DFT results

crystal	space group	system	method	remark	total magnetic moment per atom [μB/atom]
Ba2NdSbO6	R-3	-	r2SCAN+D3(BJ)	4f moments left out	0.00
CsMnP	P4/nmm	spins alternating (110) planes	DFT-PBEsol	-	0.00
Fe2RuPd2Ni3	Pmm2	-0.75% biaxial strain in the (010) plane	DFT-PBE	-	1.16
Cr2OSBr2	Pmm2	-	DFT-PBEsol	-	1.00